First-principles data

near-interface Ge dangling bond with three Ge back-bonds at HfO2/Ge(001), 0.7 Å into the Ge from interface 2, the lower (001) face of Ge against HfO2, total charge -1, reaction: Ge-H + H in a bond of the channel → bare Ge + H2
functional: HSE06
remark: one path at one site in one model; the bonds that change differ from those named; not checked against measurements
energy of the initial state relative to the neutral dangling bond alone, H2 in the gas and an electron at the conduction edge of Ge: 0.12 eV
energy of the transition state relative to the neutral dangling bond alone, H2 in the gas and an electron at the conduction edge of Ge: 0.93 eV
energy of the final state relative to the neutral dangling bond alone, H2 in the gas and an electron at the conduction edge of Ge: -0.66 eV